Calculated properties

PBE0-1/3 gives HgMgSe2 in No. 8 (at 4 GPa) a calculated smallest direct gap of 2.839 eV.

HISS gives Sr2TiGeO6 in No. 225 a calculated smallest direct gap of 5.292 eV, a shear modulus (Hill average) of 136.9 GPa, a Young's modulus (Hill average) of 338.3 GPa, a Poisson's ratio (Hill average) of 0.236, a longitudinal speed of sound in a polycrystal of 8.248 km/s and a transverse speed of sound in a polycrystal of 4.850 km/s.

GW (G0W0 from PBEsol) predicts that Sb2Te5 in Fdd2 has a calculated smallest direct gap of 1.075 eV.

GW (G0W0 from HSE06) gives Ba2GaVO6 in No. 225 a calculated smallest direct gap of 3.016 eV.

DD-r2SCANH predicts that Lu3YO6 in P3m1 (on the lattice of La3YO6) has a calculated smallest direct gap of 5.496 eV.

HSE12 predicts that BeCd3TeS3 in R3m has a calculated smallest direct gap of 2.345 eV, a hole mass (harmonic mean over directions) of 0.517 m_e, a shear modulus (Hill average) of 23.75 GPa, a Young's modulus (Hill average) of 63.01 GPa, an elastic constant C11 of 93.69 GPa and an elastic constant C12 of 41.64 GPa.

PBE0 predicts that AlB2N3 in No. 156 (ε_biax = -1% in the (11-20) plane) has a calculated smallest direct gap of 6.471 eV.

DFT-HSE06 predicts that CdZn2S2Te in No. 44 has a calculated smallest direct gap of 1.616 eV.

DFT-PBEsol predicts that RbLiMg3O4 in No. 8 has a calculated smallest direct gap of 3.435 eV.

rMS-RPBEl predicts that Cs4Au2PAs in No. 38 has a calculated smallest direct gap of 1.229 eV.

HISS+SOC predicts that Mg2ZnC3N6 in No. 12 (at 16 GPa) has a calculated smallest direct gap of 5.683 eV.

DFT-HSE06 gives full-Heusler Ba2AuSb a calculated smallest direct gap of 1.352 eV.

evGW@r2SCAN gives LaSeCl in No. 216 a calculated smallest direct gap of 5.415 eV.

DFT-HSE06 gives MgZn4SSe4 in I-4m2 (+2% uniaxial strain along [001]) a calculated smallest direct gap of 2.623 eV, an energy relative to the unstrained cell of 1.412 meV/atom and a uniaxial stress, positive in tension of 1.004 GPa.

M08-SO gives Li3PTeSe3 in No. 8 (ε_biax = +0.75% in the (100) plane) a calculated smallest direct gap of 4.577 eV.

HISS+SOC predicts that Hg3SSeTe in No. 8 (remark: doubtful: the gap is so narrow that the bands may be crossed or inverted) has a calculated smallest direct gap of 0.095 eV.

evGW0@r2SCAN predicts that KInC2O6 in No. 148 has a calculated smallest direct gap of 7.622 eV.

DFT-HSE06 gives TiSi3C4 in No. 38 (+1.5% [010] uniaxial strain) a calculated smallest direct gap of 2.502 eV.

DFT-HSE06 predicts that Ba2RuH6 in Fm-3m has a calculated smallest direct gap of 3.425 eV.

DFT-r2SCAN predicts that B2PAs in P-4m2 (at 12 GPa) has a calculated smallest direct gap of 1.417 eV.

r2SCANh gives ScAuTe2 in R-3m a calculated smallest direct gap of 1.637 eV.

rVV10 gives Al2SeSCl2 in P-1 a calculated smallest direct gap of 3.373 eV.

TASK gives BaSrLu2Se6 in No. 8 a calculated smallest direct gap of 2.792 eV.

DD-RSH-CAM predicts that CdTe in R3m has a calculated smallest direct gap of 1.817 eV. In the lab, CdTe (F-43m) shows a band gap of 1.5 eV (bulk).

DFT-HSE06 gives Al2B4N3P3 in No. 21 (+1.5% [100] uniaxial strain) a calculated smallest direct gap of 1.505 eV.

r2SCAN+D3(BJ) predicts that SnCl3Br in No. 31 has a calculated smallest direct gap of 3.470 eV.

r2SCAN0 gives Cd2Mg3ZnS6 in No. 1 a calculated smallest direct gap of 4.342 eV.

DFT-HSE06 gives AgBiSTe in R3m (on the lattice of NaBiSTe) a calculated smallest direct gap of 1.445 eV.

DFT-HSE06 predicts that rock-salt zinc monosulfide has a calculated smallest direct gap of 3.408 eV. As measured, ZnS (zincblende, F-43m) has a band gap of 3.54 eV (300 K, direct).

MS0 predicts that Mg6TiO8 in No. 225 has a calculated smallest direct gap of 4.366 eV.

DFT-HSE06 gives NaCl-type strontium monoxide (shear strain of +3.6% between the [001] and [110] directions) a calculated smallest direct gap of 4.824 eV. In experiments on unstrained SrO (NaCl type, Fm-3m), the smallest direct gap is 5.79 eV (single crystal, 2 K, direct gap at X point).

DD-RSH-CAM gives ScC3O6H3 in No. 160 (at the lattice parameters of YC3O6H3) a calculated smallest direct gap of 7.564 eV.